| crystal | system | theory | remark | ferroelectric switching barrier [meV per formula unit] | ΔE between final and initial polarization states, E<sub>final</sub> − E<sub>initial</sub>, with dopants kept on their original sites [meV per formula unit] |
|---|---|---|---|---|---|
| Sc-substituted wurtzite AlN (33.3% cation-site substitution) | (0001) film at +3% biaxial strain, one quasi-random Al32Sc16N48 cell, uniform polarization reversal through the layered hexagonal structure | r²SCAN+rVV10 | not checked against measurements | 65.2 | 1.2 |